| Formula | Symmetry | Case | Theory | Remark | ⁹¹Zr principal hyperfine coupling constant of smallest magnitude [MHz] | Intermediate-magnitude principal value of the ⁹¹Zr hyperfine tensor [MHz] | ⁹¹Zr principal hyperfine coupling constant of largest magnitude [MHz] |
|---|---|---|---|---|---|---|---|
| monoclinic ZrO$_2$ | P2$_1$/c, monoclinic | Sc$_\text{Zr}$–N$_\text{O}$ pair, charge +1, spin 1/2, on the O site with 3 Zr at a mean 2.09 Å, about C1 symmetry, nucleus: Zr with 6 O at 2.06 to 2.27 Å and 1 N at 2.25 Å, 2.25 Å from the atom with the most spin | HSE | the isotropic part is numerically unsure by about 3 MHz; the isotropic part lacks core polarization | 10.1 | 11.0 | 13.0 |